DFT results

Formula, Space group, experimental value, Functional, Result
Yb2TeO6, P321, -, DFT-r2SCAN, μ0M 0.20 T
Eu2Zn2GeSi, P-6m2, -, DFT-r2SCAN, μ0M 1.22 T; spin polarization P at the Fermi energy 93 %
K6NbAs4, P63mc, -, r2SCAN+rVV10, μ0M 0.031 T; spin polarization P at the Fermi energy -99 %
AgPuBr5, C2/c, -, r2SCAN+rVV10, μ0M 0.20 T
Fe9Co7, Pm-3m, -, DFT-r2SCAN, μ0M 2.45 T; spin polarization P at the Fermi energy 27 %
FePdAu, C2/m, -, DFT-r2SCAN, μ0M 0.92 T; spin polarization P at the Fermi energy -42 %
Rb2MgV3F12, C2/m, -, r2SCAN+U, μ0M 0.29 T; spin polarization P at the Fermi energy 100 %
RbPt4O8, R-3m, -, DFT-r2SCAN, μ0M 0.051 T; spin polarization P at the Fermi energy 100 %
CrMnAl2, P4mm, -, DFT-r2SCAN, μ0M 0.15 T; spin polarization P at the Fermi energy 35 %
non-modulated tetragonal Ni2FeGa, -, Ni2FeGa (orthorhombic martensite): saturation moment per atom = 0.792 μB (5 K), DFT-r2SCAN, μ0M 1.04 T; spin polarization P at the Fermi energy -71 %
K3Cu2RhF9, P-3m1, -, DFT-r2SCAN, μ0M 0.058 T; spin polarization P at the Fermi energy -100 %
V3O3(PO4)2, P21/c, -, r2SCAN+U, μ0M 0.17 T
NbRhPt14, P4/mmm, -, DFT-r2SCAN, μ0M 0.052 T; spin polarization P at the Fermi energy -7 %
Sc2Se, P63/mmc, -, DFT-r2SCAN, μ0M 0.25 T; spin polarization P at the Fermi energy -57 %
La6GeSe4, Cmcm, -, r2SCAN+rVV10, μ0M 0.064 T; spin polarization P at the Fermi energy 3 %
AgMnCrCl6, P-31c, -, r2SCAN+U, μ0M 0.46 T
Eu2CuAuBi2, P3m1, -, r2SCAN+rVV10, μ0M 1.03 T; spin polarization P at the Fermi energy 90 %
GdYV2O8, I-4m2, -, DFT-r2SCAN, μ0M 0.50 T
Ag3ZnCr8Se16, R3m, -, DFT-r2SCAN, μ0M 0.42 T; spin polarization P at the Fermi energy 54 %
C12H8Br2CoN4, Pnnm, -, r2SCAN+rVV10, μ0M 0.099 T
Sr3AtO7, Cm, -, DFT-r2SCAN, μ0M 0.065 T
Rb3Ag2CrBr9, P-3m1, -, r2SCAN+U+rVV10, μ0M 0.10 T; spin polarization P at the Fermi energy -64 %
CeRh2Si, Cmcm, -, DFT-r2SCAN, μ0M 0.13 T; spin polarization P at the Fermi energy 65 %
Li6FeO6, R-3, -, r2SCAN+U, μ0M 0.41 T; spin polarization P at the Fermi energy -100 %